Calculated properties

Formula; Space group; Functional; ΔHf [eV per atom]
chalcopyrite magnesium silicon phosphide; I-42d; DFT-PBEsol; -0.42